Calculated properties

CSe2 (carbon diselenide) (P42/mnm, no. 136), P = 0.5 GPa / PET-OMAD-S+D3(BJ) (machine-learned potential) (remark: without LO-TO splitting) / top optical phonon: 1281 cm-1
Zr2CuAl (P4/mmm) / PBEsol (remark: without LO-TO splitting) / top optical phonon: 297 cm-1
C4H14Br2CoN2O6 (P21/c), on the lattice of C4H14Cl2CoN2O6 / PET-OMat-S (machine-learned potential) (remark: without LO-TO splitting) / top optical phonon: 3499 cm-1
Hf2MoIn intermetallic (P4/mmm, no. 123) / PBEsol (remark: without LO-TO splitting) / top optical phonon: 196 cm-1
Y2Au5P2 (yttrium gold phosphide) (P4/mmm, no. 123) / PBEsol (remark: without LO-TO splitting) / top optical phonon: 389 cm-1
C9H5N (P-1, no. 2), P = 2 GPa / r2SCAN+D3(BJ) (remark: without LO-TO splitting) / top optical phonon: 3230 cm-1
Ba2Ti2SnO8 (C2/m) / SevenNet-0 (machine-learned potential) (remark: without LO-TO splitting) / top optical phonon: 633 cm-1
La2NiLiGe4 (lanthanum nickel lithium germanide) (Amm2, no. 38) / SevenNet-0 (machine-learned potential) (remark: without LO-TO splitting) / top optical phonon: 473 cm-1
Ca4Hf3O10 (calcium hafnium oxide) (I4/mmm, no. 139) / MACE-MPA-0 (machine-learned potential) (remark: without LO-TO splitting) / top optical phonon: 812 cm-1
ordered Hf1.5Ti0.5Cu3 (Amm2, no. 38) / PET-OMat-S (machine-learned potential) (remark: without LO-TO splitting) / top optical phonon: 220 cm-1
In5BAlN7 (R3m, no. 160) / PET-OMAD-S (machine-learned potential) (remark: without LO-TO splitting) / top optical phonon: 633 cm-1
NiAl3 (Pmmm), +0.8% biaxial strain in the (001) plane / EAM (force field) (remark: without LO-TO splitting) / top optical phonon: 376 cm-1
Hg8Ge (mercury germanide) (I4/mmm, no. 139) / PET-MAD-S 1.6 (machine-learned potential) (remark: without LO-TO splitting) / top optical phonon: 72 cm-1
Y3Cu2In3 intermetallic (P-62m, no. 189) / SevenNet-l3i5 (machine-learned potential) (remark: without LO-TO splitting) / top optical phonon: 144 cm-1
Mn4Pd8MgGaBi2 (C2/m, no. 12) / PBEsol (remark: without LO-TO splitting) / top optical phonon: 293 cm-1
1T-PtSe2 (P-3m1) / r2SCAN+D3(BJ) (remark: without LO-TO splitting) / top optical phonon: 228 cm-1